Calculated properties

Compound & Space group & Functional & Result \\
\hline
Ti$_{4}$CuAu & P4/mmm & r2SCAN & unscreened intraband plasma energy 3.10 eV; minimum unscreened plasma energy over polarizations 2.34 eV; position of the lowest plasmon resonance 13.92 eV; Q$_{LSP}$ (−ε′/ε″) at 633 nm 0.05; percentage of solar radiation absorbed by an opaque slab 40 %; T$_{lum}$ (film thickness 10 nm) 16 % \\
Ca$_{6}$Ag$_{5}$ & Immm & r2SCAN & unscreened intraband plasma energy 4.02 eV; minimum unscreened plasma energy over polarizations 3.56 eV; position of the lowest plasmon resonance 7.15 eV; Q$_{LSP}$ (−ε′/ε″) at 633 nm 1.3; percentage of solar radiation absorbed by an opaque slab 27 %; T$_{lum}$ (film thickness 10 nm) 52 % \\
La$_{2}$PtAuAl$_{6}$ & P4mm & r2SCAN & unscreened intraband plasma energy 4.02 eV; minimum unscreened plasma energy over polarizations 3.49 eV; position of the lowest plasmon resonance 13.41 eV; Q$_{LSP}$ (−ε′/ε″) at 633 nm 0.22; percentage of solar radiation absorbed by an opaque slab 41 %; T$_{lum}$ (film thickness 10 nm) 24 % \\
Ta$_{2}$V$_{2}$Mo$_{3}$ & C2/m & r2SCAN & unscreened intraband plasma energy 5.82 eV; minimum unscreened plasma energy over polarizations 5.36 eV; position of the lowest plasmon resonance 11.18 eV; Q$_{LSP}$ (−ε′/ε″) at 633 nm 0.08; percentage of solar radiation absorbed by an opaque slab 34 %; T$_{lum}$ (film thickness 10 nm) 16 % \\
Hf2PdSb & P21/m & r2SCAN & unscreened intraband plasma energy 3.00 eV; minimum unscreened plasma energy over polarizations 2.28 eV; position of the lowest plasmon resonance 15.68 eV; percentage of solar radiation absorbed by an opaque slab 50 %; T$_{lum}$ (film thickness 10 nm) 32 %; width of the hyperbolic region 0.00 eV \\
Ca$_{4}$In$_{5}$Ga$_{2}$ & P2/m & r2SCAN & unscreened intraband plasma energy 4.94 eV; minimum unscreened plasma energy over polarizations 3.54 eV; position of the lowest plasmon resonance 11.77 eV; Q$_{LSP}$ (−ε′/ε″) at 633 nm 0.74; percentage of solar radiation absorbed by an opaque slab 28 %; T$_{lum}$ (film thickness 10 nm) 28 % \\
Ag3BS4 & Pmn21 & r2SCAN & unscreened intraband plasma energy 2.74 eV; minimum unscreened plasma energy over polarizations 1.78 eV; position of the lowest plasmon resonance 17.71 eV; Q$_{LSP}$ (−ε′/ε″) at 633 nm 0.19; percentage of solar radiation absorbed by an opaque slab 62 %; T$_{lum}$ (film thickness 10 nm) 82 % \\
Pd$_{6}$AgZn$_{5}$ & Immm & r2SCAN & unscreened intraband plasma energy 6.53 eV; minimum unscreened plasma energy over polarizations 5.57 eV; Q$_{LSP}$ (−ε′/ε″) at 633 nm 0.49; percentage of solar radiation absorbed by an opaque slab 33 %; T$_{lum}$ (film thickness 10 nm) 34 %; width of the hyperbolic region 0.00 eV \\